bixbyite In2O3 (Ia-3), interstitial Ni, charge +4 | DFT-PBEsol | shortest Ni–O distance around Ni (×6): 1.92 Å | radial force constant k$_r$ between Ni and each of its 6 nearest O neighbours: 7.0 eV/Å²